When Mg2GaPN4 (No. 31) is calculated with r2SCAN, the shortest P–N bond length is 1.64 angstrom, the shortest Ga–N bond length is 1.91 angstrom and the shortest Mg–N bond length is 2.02 angstrom. When Cd2SnGeAs4 (No. 82) is calculated with r²SCAN+rVV10, the shortest Ge–As bond length is 2.44 angstrom, the shortest Sn–As bond length is 2.61 angstrom and the shortest Cd–As bond length is 2.63 angstrom. When NdP3O9 (No. 20) is calculated with r2SCAN, the shortest P–O bond length is 1.48 angstrom and the shortest Nd–O bond length is 2.38 angstrom. When Ba2ZnAsN (No. 11) is calculated with r²SCAN+rVV10, the shortest Zn–N bond length is 1.91 angstrom, the shortest Zn–As bond length is 2.49 angstrom and the shortest Ba–N bond length is 2.62 angstrom. When SiO2 (No. 36) is calculated with r2SCAN, the shortest Si–O bond length is 1.60 angstrom. When zinc blende BeO is calculated with r2SCAN, the shortest Be–O bond length is 1.64 angstrom. When Bi2P4O13 (No. 15) is calculated with r2SCAN, the shortest P–O bond length is 1.49 angstrom and the shortest Bi–O bond length is 2.21 angstrom. We ran r2SCAN on KY(NH2)4 (C2/c) and found that its shortest N–H bond length is 1.02 angstrom, its shortest Y–N bond length is 2.35 angstrom and its shortest K–N bond length is 2.87 angstrom. When the barium lead oxide BaPbO3 (No. 74) is calculated with r2SCAN, the shortest Pb–O bond length is 2.17 angstrom and the shortest Ba–O bond length is 2.69 angstrom. When the cesium erbium sulfide CsErS2 (No. 166) is calculated with r²SCAN+rVV10, the shortest Er–S bond length is 2.74 angstrom and the shortest Cs–S bond length is 3.45 angstrom. We ran r2SCAN on the lanthanum niobium oxide LaNb7O12 (No. 14) and found that its shortest Nb–O bond length is 1.95 angstrom and its shortest La–O bond length is 2.41 angstrom. When the barium niobium oxide Ba4Nb2O9 (No. 164) is calculated with r2SCAN, the shortest Nb–O bond length is 1.88 angstrom and the shortest Ba–O bond length is 2.60 angstrom. We ran r2SCAN on eitelite Na2Mg(CO3)2 and found that its shortest C–O bond length is 1.29 angstrom, its shortest Mg–O bond length is 2.07 angstrom and its shortest Na–O bond length is 2.32 angstrom. We ran r2SCAN on Ca3Al2Si3O12 (No. 230) and found that its shortest Si–O bond length is 1.65 angstrom, its shortest Al–O bond length is 1.92 angstrom and its shortest Ca–O bond length is 2.32 angstrom. When AlAsO4 (No. 82) is calculated with r2SCAN, the shortest As–O bond length is 1.67 angstrom and the shortest Al–O bond length is 1.75 angstrom. We ran r2SCAN on the strontium lanthanum rhodium oxide Sr3LaRhO6 (No. 167) and found that its shortest Rh–O bond length is 2.10 angstrom, its shortest La–O bond length is 2.41 angstrom and its shortest Sr–O bond length is 2.60 angstrom. We ran r2SCAN on PdAs2 (Pa-3) and found that its shortest As–As distance is 2.42 angstrom and its shortest Pd–As bond length is 2.52 angstrom. We ran r2SCAN on CeRuSiH (No. 129) and found that its shortest Ru–Si bond length is 2.37 angstrom and its shortest Ce–H bond length is 2.44 angstrom. We ran r2SCAN on the samarium manganese gallium sulfide Sm3MnGaS7 (No. 173) and found that its shortest Ga–S bond length is 2.24 angstrom, its shortest Mn–S bond length is 2.52 angstrom and its shortest Sm–S bond length is 2.81 angstrom. When MgC2S2O6F6 (R-3) is calculated with r²SCAN+rVV10, the shortest C–F bond length is 1.33 angstrom, the shortest S–O bond length is 1.45 angstrom and the shortest Mg–O bond length is 2.05 angstrom. When the magnesium molybdenum oxide MgMo2O5 (No. 63) is calculated with r²SCAN+U, the shortest Mo–O bond length is 1.88 angstrom and the shortest Mg–O bond length is 2.02 angstrom. We ran r²SCAN+U on Sr2CoO2Cl2 (I4/mmm) and found that its shortest Co–O bond length is 2.03 angstrom, its shortest Sr–O bond length is 2.60 angstrom and its shortest Co–Cl bond length is 2.74 angstrom. When the zirconium cobalt arsenide Zr6CoAs2 (No. 189) is calculated with r2SCAN, the shortest Zr–Co bond length is 2.57 angstrom and the shortest Zr–As bond length is 2.88 angstrom. We ran r2SCAN on Cu2MgSiSe2S2 (No. 42) and found that its shortest Si–S bond length is 2.16 angstrom, its shortest Si–Se bond length is 2.28 angstrom, its shortest Cu–S bond length is 2.29 angstrom and its shortest Mg–S bond length is 2.48 angstrom.